Computed values

Compound  Symmetry  Method  Volume-normalized absorption cross section of a small nanosphere in water (400–700 nm) [μm²/μm³]  Volume-normalized absorption cross section of a small nanosphere in water (700–1350 nm) [μm²/μm³]
monoclinic Hf₂IrGe₂  C2/m, monoclinic  r2SCAN  11  4.8
Ca2Cu3ZnSi4  P-4m2  r2SCAN  16  9.0
trigonal Ba₂Ag₆In  P3̄m1, trigonal  r2SCAN  28  5.1
hexagonal MgNb₃S₆  P6₃22, hexagonal  r2SCAN  5.6  0.79
Sc6GaTe3S2  C2/m  r2SCAN  19  8.1
tetragonal Hf₈Pd₃Zn  P4/mmm, tetragonal  r2SCAN  13  5.0
rhombohedral Ca₂Mg₂Al₁₅  R3̄m, rhombohedral  r2SCAN  6.2  2.0
trigonal YSc₃Zn₈  P3m1, trigonal  r2SCAN  23  4.9
YRuSb2  P4/nmm  r2SCAN  19  6.0
orthorhombic La₃Al₉Ge₂  Immm, orthorhombic  r2SCAN  11  3.3
orthorhombic SrNi₂B₂  Cmcm, orthorhombic  r2SCAN  13  8.4
monoclinic IrPdAl₄  C2/m, monoclinic  r2SCAN  10  4.6
tetragonal TaGa₂  I4₁/amd, tetragonal  r2SCAN  12  3.1
Hf3ZrC2Se2  P3m1  r2SCAN  21  5.4
hexagonal BaInSi  P6₃/mmc, hexagonal  r2SCAN  12  6.6
hexagonal Sc₃InN₂  P6₃/mmc, hexagonal  r2SCAN  24  7.1
tetragonal CoNiSi₄  P4/mmm, tetragonal  r2SCAN  9.1  13
tetragonal Tl₈Pb  I4/mmm, tetragonal  r2SCAN  12  2.9
Mg2In5  I4/mmm  r2SCAN  7.0  2.4
Ti5Mn4Ag  P4/mmm  r2SCAN  11  5.2
orthorhombic Sc₅Ru₆Sn  Cmmm, orthorhombic  r2SCAN  13  10
hexagonal Hf₆CuP₂  P6̄2m, hexagonal  r2SCAN  14  4.7
rhombohedral Ca₃Pd₇Cu₂  R3̄m, rhombohedral  r2SCAN  19  4.2
rhombohedral V₃Ru₃Si₂  R3m, rhombohedral  r2SCAN  6.5  2.3
Ca4PdAu3  I4/mmm  r2SCAN  38  7.0
rhombohedral CaYbAsCl  R3m, rhombohedral  r2SCAN+rVV10  8.0  5.1
Sr2Ni3ZnAs4  P-4m2  r2SCAN  18  11
monoclinic Ca₂La₃Ir₂  C2/m, monoclinic  r2SCAN  21  6.0
Fe2TiGe  P4/mmm  r2SCAN  15  5.1
tetragonal NbPt₄Zn₃  P4/mmm, tetragonal  r2SCAN  17  4.1
orthorhombic ZrTaRu  Cmcm, orthorhombic  r2SCAN  9.5  3.5
tetragonal Ba₂In₅Ga₃  P4̄m2, tetragonal  r2SCAN  12  4.7